Formula; Symmetry; Case; Functional; Remark; Result
GdPdP; P6₃/mmc; -; r²SCAN; -; "density 8.49 g/cm³; energy above competing phases -39 meV/atom; cohesive energy 5.19 eV/atom; states at Fermi level 0.28 per eV per atom"
CuTiS₂; P3m1; -; r²SCAN; -; magnetic moment 0.25 μB/atom
CsIrS₂; R3m; -; r²SCAN; -; volume 22.6 Å³/atom
CeCo₅P₃; Cmcm; -; GGA-PBEsol; -; "log10 of the Kondo temperature in K 3.3; share of the time for which Ce's 4f shell is empty, in the Kondo model 26 %; mean strength of the 4f shell's mixing over the 3 eV below the Fermi level 144 meV"
RbZnIn2P3; P42/mmc; -; r²SCAN; -; magnetic moment 0.00 μB/atom
RbAuBr₂; R-3m; -; r2SCAN+rVV10; -; formation energy -1.02 eV/atom
BaZnSbF; P4/nmm; -; r²SCAN; -; magnetic moment 0.00 μB/atom
CsBeAlAs₂; I-4m2; -; r2SCAN+rVV10; -; "density 4.42 g/cm³; cohesive energy 3.53 eV/atom"
SrGeB₂Se₆; P3₂; -; GGA-PBEsol; -; density 5.02 g/cm³
KBaCu₄O₄; I-4m2; -; GGA-PBEsol; the magnetic order is undecided; magnetic moment 0.10 μB/atom
Mg4CdTe5; R3m; -; HSE; -; theoretical band gap 2.55 eV
LaRe2P2; I4/mmm; -; GGA-PBE; -; formation energy -0.65 eV/atom
Ba₂CuAuAs₂; P-3m1; -; HSE; -; volume 26.6 Å³/atom
La₃Zn₈; Immm; -; GGA-PBE; -; volume 22.1 Å³/atom
SnP₂Se₆; R3; missing Se atom; r2SCAN+rVV10, against HSE06's band edges; -; "defect's acceptor level, above the valence-band top 1.26 eV; defect's deepest level, from the nearer band edge 0.09 eV"
lithium manganate (LiMn₂O₄); Imma; -; r2SCAN+U; the magnetic order is undecided; magnetisation 0.50 T
Mn2CoPt; Fm-3m; -; r²SCAN; -; magnetic moment 2.27 μB/atom
Ba₅Nb₄S₁₅; P6₃/mmc; -; HSEsol; -; formation energy -1.63 eV/atom
lead orthosilicate (Pb₂SiO₄); C2; -; r2SCAN+rVV10; -; volume 19.3 Å³/atom
BaNiO₂; P3₁21; -; r2SCAN+U; -; theoretical least direct gap 1.95 eV
LuCuTe₂; P3m1; -; r2SCAN+rVV10; -; formation energy -0.96 eV/atom
NbBe₄C₃; R-3m; -; r2SCAN, from the elastic constants; -; "longitudinal sound speed of a polycrystal 11.19 km/s; shear sound speed of a polycrystal 7.28 km/s; Debye temperature from the elastic constants 1192 K"
RbAlH₂; Cmcm; -; HSE; -; theoretical band gap 1.63 eV
Pb2O3; P21/c; -; r2SCAN+rVV10; -; magnetic moment 0.00 μB/atom
LiTi₂Cl₆; P-1; -; r2SCAN+U+rVV10; -; "largest atomic moment 1.18 μB; magnetisation 0.18 T; lead of parallel spins over the best other order 1.9 meV per magnetic atom"
RbCd₂Bi₂; Pnma; -; LDA; -; theoretical band gap 0.00 eV
TbNiH3; Cmcm; -; GGA-PBE; -; "shear modulus 52 GPa; Young's modulus 132 GPa"
Zn₂Ni₃TeO₈; R-3m; -; r2SCAN+U; -; "largest atomic moment 1.67 μB; magnetisation 0.00 T; lead of parallel spins over the best other order -4 meV per magnetic atom"
magnesium selenide (MgSe); P4₂/mnm; -; r2SCAN+rVV10; -; magnetic moment 0.00 μB/atom
DyCoB₂; Pnma; -; GGA-PBE; -; "density 8.81 g/cm³; energy above competing phases 48 meV/atom; states at Fermi level 0.26 per eV per atom"
NaTm(SO₄)₂; P2₁/m; -; r²SCAN; -; volume 12.4 Å³/atom
Cd₂P₃Cl; C2/c; -; r2SCANh; -; "theoretical least direct gap 2.45 eV; density 4.33 g/cm³; energy above competing phases 2 meV/atom"